Computed values

| Crystal | Space group | Case | Theory | Remark | Formation energy [eV] |
|---|---|---|---|---|---|
| TiNbMo6 | #38 | neutral missing Mo atom (v_Mo) (site 4 of 4), 32-atom cell, from the pure elements | rVV10 | doubtful: it includes the strain energy of another functional's geometry | 2.97 |